At the DFT (PBEsol) level, a (001) film of Ni4S (about 10 Å thick, with Cu for the outermost Ni) shows a workfunction of 4.37 eV.